Simulation summary

compound & case & functional & remark & result \\
\hline
(111) face of silicon with all top-layer atoms singly terminated by OH & etch step (*Si)3Si(OH) + HCl(g) → (*Si)2SiCl(OH) + *SiH (HCl breaking the Si-Si back bond), periodic slab with a lateral area of 1.15 nm² & r²SCAN+rVV10 & - & zero-point correction to the reaction energy (from the separated reactants to the product) 0.06 eV \\
vitreous MgSiO3 & reaction Si-O + HCl → Si-Cl + H-O of one molecule with one Si-O bond, for cleavage of one typical Si–O bond of length 1.62 Å, Si center bound to 4 O, departing O bound to 1 Si and 2 Mg, angles at O of 97° and 129° to the bond & r²SCAN+rVV10 & a learned potential made the glass; other bonds change too; the molecule splits at another bond first & zero-point correction to the reaction energy (from the free gas and the empty glass) 0.17 eV \\
RuAl(110), terrace coverage 6.0 Cl/nm² & etch step *RuCl3 + *Cl → RuCl4(g) (the Ru is an adatom, and takes Cl from the terrace), lateral cell area of 1.00 nm² & r²SCAN+rVV10 & a structure isn't fully relaxed; its electronic state is in doubt; r2SCAN+rVV10's magnetism here may be an artefact; the open-shell product is less sure & zero-point correction to the reaction energy (to the separated products) -0.04 eV \\